Calculated properties

Crystal  Space group  Method  Result
K2BiWO4(PO4)  Ibca  r²SCAN shifted to the HSE06 gap  n_∞ 1.78; ε_∞ 3.19; index of refraction at 589 nm 1.82; long-wavelength Δn 0.033; 589 nm birefringence 0.034; V_d 36
Cs2Li2PuS4  C2/m, #12  r²SCAN+rVV10 shifted to the HSE06 gap  n_∞ 2.18; ε_∞ 4.77; index of refraction at 589 nm 2.55; long-wavelength Δn 0.189; 589 nm birefringence 0.646; E_onset (direct absorption, α = 1/μm) 2.12 eV